Calculated properties

compound, system, theory, remark, result
hydroxylated (0001) surface of α-Al2O3 with a bridging OH density of 15.3 nm⁻², "C atom (bonded to H, O and 2 C; one of 4 alike) of intact adsorbed Hf(OiPr)4, areal coverage of 0.73 per square nanometer", HSE06 ΔSCF on r²SCAN+rVV10 geometries, "its lab check passed, but had no case like this", C 1s XPS binding energy referred to the vacuum level of the surface before adsorption and calibrated to a single measured peak 290.90 eV
"free-standing wz-AlN(11-20) (bulk space group P6_3mc, thickness of 12 cation layers)", before adsorption, r²SCAN+rVV10, not checked against measurements, surface energy (mean of both faces) 2.74 J m-2; excess energy over wurtzite bulk (P63mc) 381.0 meV per cation; magnitude of the vacuum-level offset between the two faces 0.00 eV